With r²SCAN+D3(BJ), we obtain for Nb3TeI7 in P3m1 (uniaxial strain ∥ [11-20]: -0.8%) (remark: doubtful) a hole mass (harmonic mean over directions) of 2.086 m_e.
Calculations on MgAgAs-type TiPtGe ((110) biaxial strain, ε∥ = +2.4%, ε⊥ = 0) with r2SCAN yield a hole mass (harmonic mean over directions) of 0.601 m_e, an energy relative to the unstrained cell of 22.79 meV/atom and a mean in-plane stress, positive in tension of 8.188 GPa.